DFT results

InAl3Sb4 (P3m1) by r²SCAN (remark: without LO-TO splitting) → highest-frequency Γ mode without LO–TO splitting 325 cm-1